Computed values

* AlN, complex formed by a Be dopant on an Al site and a Sc dopant on an Al site, charge +1, spin 1, about C1 symmetry, nucleus: Al with 4 N at 1.87 to 1.89 Å, 1.89 Å from the atom with the most spin: DD-PBE0 on HSE06 geometries (remark: the isotropic part lacks core polarization) isotropic hyperfine parameter a for ²⁷Al -13.6 MHz, axial part b of the aluminum-27 hyperfine interaction (A∥ = A_iso + 2b) 0.54 MHz
* alpha-Al2O3 (R-3c), Ca on Al's site next to Ca on Al's site, charge -1, spin 1/2, about C1 symmetry, nucleus: Al with 6 O at 1.82 to 1.97 Å, 1.92 Å from the atom with the most spin: PBEsol on HSE06 geometries (remark: the isotropic part lacks core polarization) isotropic hyperfine parameter a for ²⁷Al -14.3 MHz, axial part b of the aluminum-27 hyperfine interaction (A∥ = A_iso + 2b) 0.65 MHz
* diamond (C), complex formed by Al at a substitutional site and Al at a substitutional site, charge +1, spin 1/2, about Cs symmetry, nucleus: Al with 6 C at 1.86 to 2.30 Å and 1 Al at 2.19 Å, part of the defect, 1.94 Å from the atom with the most spin: PBEsol on HSE06 geometries (remark: the isotropic part lacks core polarization) isotropic hyperfine parameter a for ²⁷Al -25.3 MHz, axial part b of the aluminum-27 hyperfine interaction (A∥ = A_iso + 2b) 11.7 MHz